r2SCAN gives Mn at the fcc Cu Σ7(111) twist grain boundary (substituting on the most open Cu site, one solute atom per 1.16 nm²) (remark: this method missed its lab check) a segregation energy from a substitutional site in bulk Cu (negative if bound) of -0.06 eV.